{"compound": "Mg3Au4Ge", "space_group": "R-3m", "method": "DFT-r2SCAN", "interband ε2 (3 eV)": 7.5, "interband ε2 (5 eV)": 3.3}